Calculated properties

Compound  Symmetry  Method  Remark  Result
SrIn5  Cmmm  r2SCAN  metallic, and in good metals electrons carry most of the heat  bulk/shear modulus ratio 3.19; longitudinal acoustic velocity 2.86 km/s; sound velocity v_T (shear mode) 1.34 km/s; mean sound velocity v_m 1.51 km/s; Debye temp. 149 K; lower limit of lattice thermal conductivity 0.34 W/mK
tetragonal Sr2Cu4Ge3Sb  P-4m2, No. 115  r2SCAN  -  11 component of the elastic stiffness tensor in Voigt notation 122 GPa; 12 component of the elastic stiffness tensor in Voigt notation 46.5 GPa; 13 component of the elastic stiffness tensor in Voigt notation 57.6 GPa; 33 component of the elastic stiffness tensor in Voigt notation 121 GPa; 44 component of the elastic stiffness tensor in Voigt notation 37.3 GPa; 66 component of the elastic stiffness tensor in Voigt notation 38.3 GPa
trechmannite AgAsS2  -  r2SCAN  -  4d orbital population per Ag atom (occupied states) 9.9; DOS-weighted average of E − E_VBM over occupied Ag 4d states -2.98 eV; 4s orbital population per As atom (occupied states) 1.8; DOS-weighted average of E − E_VBM over occupied As 4s states -10.54 eV; 4p orbital population per As atom (occupied states) 2.8; 3p orbital population per S atom (occupied states) 4.6
orthorhombic Rb2AgCuF8  Immm, No. 71  HSE06  -  calculated E_gap 3.85 eV
Eu2Ge2Se5  P21/c  r2SCAN+rVV10  -  average QTAIM atomic volume of Eu 21.1 Å^3; average QTAIM atomic volume of Ge 16.1 Å^3; average QTAIM atomic volume of Se 31.1 Å^3
trigonal Y2Ir12P7  P-3, No. 147  r2SCAN  -  reflectivity (450 nm) 48 %; reflectivity (550 nm) 45 %; reflectivity (633 nm) 44 %; reflectivity (650 nm) 44 %
rhombohedral Pm6ReO12  R-3, No. 148  HSE06  4f levels left out  calculated E_gap 1.64 eV
trigonal Cu2ScCrO4  P-3m1, No. 164  r2SCAN+U  -  bulk modulus B 161 GPa
TlVI3  C2/c  r2SCAN+U+rVV10  -  V-site μ_spin magnitude (incl. SOC) 2.65 Bohr magnetons
tetragonal Mg2Pd9Sn  P4/mmm, No. 123  r2SCAN  -  free-carrier plasma energy without interband screening 4.05 eV; smallest principal Drude plasma energy ħω_p 3.59 eV; −ε′/ε″ (633 nm) 0.34; α_s (opaque sample) 34 %; daylight transmittance of a 10 nm film 21 %; width of the energy range where the principal components of Re ε differ in sign 0.00 eV
tetragonal Sc2IrGa2  P4/mbm, No. 127  r2SCAN  -  formation energy from the elements -0.80 eV per atom
monoclinic CaInF5  C2/c, No. 15  r2SCAN  -  bulk/shear modulus ratio 2.65; longitudinal acoustic velocity 5.44 km/s; sound velocity v_T (shear mode) 2.73 km/s; mean sound velocity v_m 3.06 km/s; Debye temp. 360 K; lower limit of lattice thermal conductivity 0.95 W/mK
trigonal Cs6V3Br14  P3, No. 143  r2SCAN+U+rVV10  -  formation energy from the elements -1.55 eV per atom
BBr3  P63/m  r2SCAN+rVV10  -  zz component of the B electric-field-gradient tensor in its principal axis system 2.24 ×10²¹ V/m²; EFG asymmetry (B) 0.00; absolute value of the nuclear quadrupole coupling constant of boron 2.20 MHz; highest-frequency B NQR line 1.10 MHz; zz component of the Br electric-field-gradient tensor in its principal axis system 46.3 ×10²¹ V/m²; EFG asymmetry (Br) 0.50
monoclinic Rb2TlCrBr6  P21/c, No. 14  r2SCAN+U+rVV10  -  energy offset ΔE to the next same-spin valence band 0.00 eV
NH4Mg(HSO4)(SO4)·2H2O  P-1  r2SCAN+rVV10  -  average Bader charge of N -1.16 e; average Bader charge of H 0.58 e; average Bader charge of Mg 1.79 e; average Bader charge of S 4.08 e; average Bader charge of O -1.40 e